Calculated properties

Calculations on Ca_Ba (next to 3 Ba, 12 Mg and 1 Sr) in trigonal ordered Ba0.75Sr0.25Mg2 in P3m1 (1 in 9) with GGA-PBEsol yield an electronic density of states near the Fermi level (within about 0.4 eV) of 0.802 states/eV per atom.

Calculations on a neutral Zn vacancy (next to 1 Ca, 6 Co and 7 Zn) in CaCo5Zn7 in C2 (26-atom cell) with GGA-PBEsol yield an electronic density of states near the Fermi level (within about 0.4 eV) of 0.752 states/eV per atom, a degree of spin polarisation around E_F of -44.30 %, a total spin moment per cell of 10.87 μB and a largest atomic spin magnetic moment of 1.443 μB.

When Ni (Fm-3m) is measured, the ordered moment is 0.6 μB (fcc, for Ni, 0 K, neutron diffraction). Calculations on face-centered cubic nickel with r²SCAN yield an electronic density of states near the Fermi level (within about 0.4 eV) of 1.214 states/eV per atom, a degree of spin polarisation around E_F of -76.42 % and a largest atomic spin magnetic moment of 0.753 μB.

With r2SCAN+SOC, we obtain for Sn_Al in cubic HfPdAgAl in F-43m (1 in 8) an electronic density of states near the Fermi level (within about 0.4 eV) of 0.345 states/eV per atom.

With GGA-PBEsol, we obtain for monoclinic Pd3Bi2S2 in C2/m an electronic density of states near the Fermi level (within about 0.4 eV) of 0.337 states/eV per atom.

With GGA-PBEsol, we obtain for a neutral Zn vacancy in Hf3AuCu2Zn3 in P31m (27-atom cell) an electronic density of states near the Fermi level (within about 0.4 eV) of 0.684 states/eV per atom.

With GGA-PBEsol, we obtain for Zn substituting for Ga in Nb3GaC2 in P63/mmc (1 in 8) an electronic density of states near the Fermi level (within about 0.4 eV) of 0.310 states/eV per atom.

With r²SCAN, we obtain for tetragonal Ti3Ru8Al5 in I4mm an electronic density of states near the Fermi level (within about 0.4 eV) of 0.645 states/eV per atom.

Calculations on LaY3PtCu3 in Pmm2 with r²SCAN yield an electronic density of states near the Fermi level (within about 0.4 eV) of 0.749 states/eV per atom, a polycrystalline shear modulus in the Voigt-Reuss-Hill approximation of 20.27 GPa, an isotropic Young's modulus in the Voigt–Reuss–Hill (VRH) scheme of 55.61 GPa, a mixing enthalpy with respect to Pmm2 Y4PtCu3 and Pmm2 La4PtCu3 of 9.383 meV/atom, a Hill-averaged Poisson ratio of 0.372 and a longitudinal wave speed c_L in a polycrystal of 3.695 km/s.

With GGA-PBEsol, we obtain for Zn_In (next to 12 Cu, 1 In and 3 Mg) in monoclinic MgCu8In3 in Cm (1 in 9) an electronic density of states near the Fermi level (within about 0.4 eV) of 0.364 states/eV per atom.

With LDA, we obtain for HfZrTiTeSe5 in Cm an electronic density of states near the Fermi level (within about 0.4 eV) of 0.308 states/eV per atom.

With HSE03, we obtain for orthorhombic LaIrZn in Pnma an electronic density of states near the Fermi level (within about 0.4 eV) of 0.453 states/eV per atom.

With HSE06, we obtain for Hg substituting for In (9-fold site) in Sr2In3 in C2/m (1 in 18) an electronic density of states near the Fermi level (within about 0.4 eV) of 0.604 states/eV per atom.

Calculations on monoclinic Co3Ag2Cu3 in Cm with vdW-DF2 yield an electronic density of states near the Fermi level (within about 0.4 eV) of 1.020 states/eV per atom, a degree of spin polarisation around E_F of -69.56 % and a largest atomic spin magnetic moment of 1.681 μB.

Calculations on a neutral Cu vacancy (site 1 of 3) in CoNiCu3Al5 in P4mm (40-atom cell) with r²SCAN yield an electronic density of states near the Fermi level (within about 0.4 eV) of 0.218 states/eV per atom, a degree of spin polarisation around E_F of 8.70 %, a total spin moment per cell of 2.434 μB and a largest atomic spin magnetic moment of 0.842 μB.

With GGA-PBEsol, we obtain for D024 TiPd3 in P63/mmc an electronic density of states near the Fermi level (within about 0.4 eV) of 0.473 states/eV per atom.

Calculations on Cu_V (6-fold site) in tetragonal V3B2 in P4/mbm (16.7% Cu) with HSE06 yield an electronic density of states near the Fermi level (within about 0.4 eV) of 0.365 states/eV per atom.

Calculations on neutral Mg_Ni in tetragonal MgTiNi in P4/nmm (24-atom cell) with SCAN+rVV10 yield an electronic density of states near the Fermi level (within about 0.4 eV) of 0.743 states/eV per atom.

Calculations on tetragonal Mg2LaSi2 in I4/mmm with SG4 yield an electronic density of states near the Fermi level (within about 0.4 eV) of 0.442 states/eV per atom.

Calculations on trigonal Mg9Zr3Zn2Cu22 in P31m (far pair) with SG4 yield an electronic density of states near the Fermi level (within about 0.4 eV) of 0.413 states/eV per atom.

With vdW-DF2, we obtain for tetragonal RuPt2CuAl2 in P-4m2 an electronic density of states near the Fermi level (within about 0.4 eV) of 0.713 states/eV per atom.

With optB88-vdW, we obtain for Sb substituting for Si (site 3 of 5) in Sn6GeSi5 in Pm (1 in 10) an electronic density of states near the Fermi level (within about 0.4 eV) of 0.169 states/eV per atom.

Calculations on neutral v_Ge in tetragonal SrRhGe2Si in I4mm (25-atom cell) with HISS yield an electronic density of states near the Fermi level (within about 0.4 eV) of 0.334 states/eV per atom.

Calculations on Pb_V (14-fold site) in orthorhombic Ta3NbV6Si6 in Amm2 (8.33% Pb) with r2SCAN+SOC yield an electronic density of states near the Fermi level (within about 0.4 eV) of 0.660 states/eV per atom.